Crystal	Symmetry	Theory	Density of states N(E) averaged over approximately E_F ± 0.2 eV [states/eV per atom]
intermetallic PtPd2Cu	Cmcm	r2SCAN+D3(BJ)	1.415